First-principles data

NiPbSr3O6 (space group R-3c, No. 167) (600 K) was studied in r2SCAN+U, where its frequency at 50% cumulative lattice thermal conductivity for 100 nm grains equals 65 cm^-1 and its frequency at 90% cumulative lattice thermal conductivity for 100 nm grains equals 215 cm^-1.